Relaxed structures from a DFT study of the reaction O-Zr(C5H5)(NMe2)2* + H2O → O-Zr(C5H5)(NMe2)(OH)* + HNMe2 (co-reactant's ligand exchange; following O-H* + ZrCp(NMe2)3 → O-Zr(C5H5)(NMe2)2* + HNMe2; the grafted Zr is bonded to one O of the surface; one surface proton has also moved) on amorphous Ta2O5 with 4.7 OH per nm²

They can include metastable forms and reference structures, such as a clean host or a free molecule. Learned potentials proposed many of the starting structures, and made any amorphous part.

A slab (C7H23NO67Ta24Zr), relaxed in r2SCAN+rVV10 with the first 49 atoms held:
123
Lattice="11.1278 0 0 -0.443 11.4116 0 0 0 30" pbc="T T F"
H 3.724 9.519 6
H 2.882 7.387 6.176
O 2.842 9.295 6.318
O 2.924 6.495 6.567
H 0.595 9.244 6.573
H 1.854 0.684 7.546
O 0.745 9.534 7.479
H 6.773 5.905 7.679
O 9.882 7.999 7.74
O 7.698 6.181 7.752
O 4.599 10.292 7.785
O 2.536 0.328 8.125
O 4.84 5.154 8.054
Ta 2.679 9.712 8.248
Ta 3.183 6.081 8.387
O 7.596 0.341 8.471
O 9.711 10.951 8.577
H 5.228 4.592 8.747
O 1.61 5.16 8.701
O 10.525 2.332 8.774
O 10.202 5.142 8.752
Ta 9.133 6.652 8.841
O 3.209 7.957 8.753
Ta 5.841 0.005 9.033
O 1.934 2.64 8.963
Ta 10.502 9.309 9.037
O 4.866 1.625 9.154
Ta 9.224 1.087 9.33
Ta 0.372 3.85 9.551
O 7.918 2.576 9.663
O 1.227 9.526 9.707
Ta 3.028 1.444 9.814
O 8.508 8.423 9.819
O 3.427 10.754 9.916
O -0.254 7.551 10.128
O 3.652 5.792 10.381
O 8.093 5.994 10.474
O 5.946 4.169 10.618
O 5.814 10.594 10.649
Ta 7.89 4.029 10.814
O 9.86 3.814 10.904
O 9.649 0.663 11.041
O 5.704 8.032 10.97
O 10.435 9.963 11.014
O 1.763 1.004 11.234
O 3.557 2.826 11.165
O 1.224 3.877 11.188
Ta 7.494 7.897 11.373
O 2.809 8.551 11.393
Ta 4.334 4.612 11.546
Ta 0.818 8.476 11.526
Ta 4.382 9.513 11.622
Ta 0.225 0.012 12.223
O 1.281 6.736 12.345
O -0.05 2.036 12.547
O 7.73 9.385 12.48
O 3.799 11.216 12.53
O 8.005 3.544 12.595
Ta 1.944 2.708 12.714
O 1.02 10.01 12.691
O 10.314 8.08 12.786
O 2.928 4.604 12.934
O 5.395 5.502 12.875
Ta 10.044 3.598 12.986
O 10.007 5.439 12.98
O 7.738 6.824 13
O 4.787 8.946 13.339
O 1.616 0.871 13.745
O 9.725 11.098 13.703
O 3.507 2.329 13.779
O 0.807 3.914 13.844
Ta 1.72 5.882 13.905
Ta 3.469 0.353 14.098
Ta 9.671 6.994 14.12
Ta 8.207 10.163 14.185
O 6.773 11.348 14.216
Ta 6.52 5.929 14.319
O 2.971 7.102 14.452
O 9.406 3.126 14.732
O 0.186 6.557 14.965
O 8.685 8.457 14.973
O 2.852 10.053 14.973
O 8.344 5.64 15.146
Ta 4.09 8.604 15.228
H 3.184 3.927 15.322
O 6.257 4.27 15.262
O 5.613 7.158 15.263
O 4.79 0.8 15.459
O 2.74 4.719 15.678
Ta 7.981 3.66 15.848
H 3.443 5.287 16.024
O 5.412 9.755 15.971
Ta 6.461 0.182 16.083
O 7.357 1.963 16.22
O 8.016 10.694 16.193
O 3.489 7.995 16.919
H 8.229 10.037 16.861
O 8.513 4.172 17.595
H 6.889 6.587 17.673
H 1.001 6.686 17.851
O 6.3 0.113 17.975
H 6.146 8.149 17.968
H 8.485 3.563 18.338
C 6.441 7.207 18.459
H 5.434 10.813 18.499
H 5.985 4.575 18.836
C 1.429 6.858 18.828
Zr 3.754 7.849 18.865
N 5.3 6.55 19.084
H 2.489 4.951 19.247
H 7.22 7.453 19.195
H 0.832 8.958 19.26
O 4.432 9.654 19.457
C 5.642 5.261 19.624
C 2.226 5.951 19.56
C 1.35 8.061 19.568
H 4.78 4.807 20.113
H 4.046 10.286 20.065
H 6.454 5.336 20.363
C 2.628 6.586 20.763
C 2.084 7.889 20.769
H 3.255 6.158 21.531
H 2.215 8.627 21.546

A slab (C7H23NO67Ta24Zr), relaxed in r2SCAN+rVV10 with the first 49 atoms held:
123
Lattice="11.1278 0 0 -0.443 11.4116 0 0 0 30" pbc="T T F"
H 3.724 9.519 6
H 2.882 7.387 6.176
O 2.842 9.295 6.318
O 2.924 6.495 6.567
H 0.595 9.244 6.573
H 1.854 0.684 7.546
O 0.745 9.534 7.479
H 6.773 5.905 7.679
O 9.882 7.999 7.74
O 7.698 6.181 7.752
O 4.599 10.292 7.785
O 2.536 0.328 8.125
O 4.84 5.154 8.054
Ta 2.679 9.712 8.248
Ta 3.183 6.081 8.387
O 7.596 0.341 8.471
O 9.711 10.951 8.577
H 5.228 4.592 8.747
O 1.61 5.16 8.701
O 10.525 2.332 8.774
O 10.202 5.142 8.752
Ta 9.133 6.652 8.841
O 3.209 7.957 8.753
Ta 5.841 0.005 9.033
O 1.934 2.64 8.963
Ta 10.502 9.309 9.037
O 4.866 1.625 9.154
Ta 9.224 1.087 9.33
Ta 0.372 3.85 9.551
O 7.918 2.576 9.663
O 1.227 9.526 9.707
Ta 3.028 1.444 9.814
O 8.508 8.423 9.819
O 3.427 10.754 9.916
O -0.254 7.551 10.128
O 3.652 5.792 10.381
O 8.093 5.994 10.474
O 5.946 4.169 10.618
O 5.814 10.594 10.649
Ta 7.89 4.029 10.814
O 9.86 3.814 10.904
O 9.649 0.663 11.041
O 5.704 8.032 10.97
O 10.435 9.963 11.014
O 1.763 1.004 11.234
O 3.557 2.826 11.165
O 1.224 3.877 11.188
Ta 7.494 7.897 11.373
O 2.809 8.551 11.393
Ta 4.333 4.612 11.546
Ta 0.818 8.477 11.541
Ta 4.351 9.546 11.647
Ta 0.232 0.015 12.216
O -0.048 2.048 12.523
O 1.364 6.802 12.468
O 7.722 9.382 12.472
O 8.014 3.571 12.606
Ta 1.944 2.708 12.701
O 1.022 10.005 12.693
O 3.764 11.132 12.666
O 10.328 8.074 12.788
O 2.933 4.614 12.93
O 10.032 5.444 12.941
O 5.403 5.469 12.896
Ta 10.055 3.609 12.975
O 7.727 6.799 13.006
O 4.748 8.806 13.328
O 1.629 0.904 13.69
O 9.799 11.052 13.723
O 3.531 2.356 13.823
O 0.823 3.909 13.845
Ta 1.761 5.87 13.993
Ta 9.653 6.986 14.109
O 7.425 0.106 14.162
Ta 8.214 10.19 14.162
Ta 3.492 0.45 14.257
Ta 6.567 5.828 14.323
O 9.471 3.088 14.735
O 2.991 7.025 14.74
O 0.171 6.516 14.966
O 8.669 8.417 14.951
O 2.939 9.961 15.021
O 8.384 5.587 15.127
H 3.168 3.736 15.218
O 6.341 4.144 15.21
Ta 4.354 8.504 15.237
O 5.636 6.968 15.396
O 4.966 0.747 15.453
O 2.782 4.527 15.65
H -0.237 9.343 15.567
O 5.753 9.674 15.655
Ta 8.069 3.614 15.868
H 1.555 0.951 16.003
H 3.535 5.038 15.973
Ta 6.633 0.15 16.175
O 2.443 0.619 16.167
O 8.156 10.692 16.2
O 7.513 1.932 16.343
C -0.006 9.372 16.62
H 8.326 9.957 16.799
H 0.862 7.36 16.997
O 3.606 8.614 17.032
Zr 2.292 10.082 17.033
H 10.942 0.019 17.191
C 0.589 8.33 17.378
C -0.183 10.488 17.474
O 8.613 4.217 17.588
O 5.83 11.351 17.906
H 3.4 1.674 18.232
H 8.549 3.642 18.355
H 4.351 11.177 18.383
C 0.809 8.818 18.681
C 0.333 10.15 18.741
N 3.367 11.101 18.783
C 3.433 1.068 19.136
H 1.278 8.271 19.485
H 2.45 1.084 19.61
H 0.349 10.793 19.609
H 3.844 9.265 19.689
H 4.168 1.49 19.828
C 3.544 10.27 19.987
H 2.614 10.221 20.554
H 4.327 10.696 20.621
